We ran HISS on a complex of a substitutional Pd atom and H in an interstitial position ($\mathrm{Pd_{Si}}$–$\mathrm{H_{i}}$) in elemental silicon (net spin 1 μB at charge 0 and 0 μB at charge -1) (remark: the spin is unsure; a lower electronic state was found; other motions may carry the capture; one vibration describes it poorly; such barriers missed their lab check, and real ones can be far lower) and found that its Marcus hole-capture barrier, q = -1 is 0.80 eV.
When O in an interstitial position ($\mathrm{O_{i}}$) in 4H-carborundum (net spin 1 μB at charge +1 and 0 μB at charge 0, in a metastable form at charge 0) is calculated with DFT-HSE06 (remark: other motions may carry the capture; the carrier changes its orbital on the way; from an extrapolated curve; such barriers missed their lab check, and real ones can be far lower), the E$_{b}$ (Marcus), electron capture, q = +1 is 0.31 eV.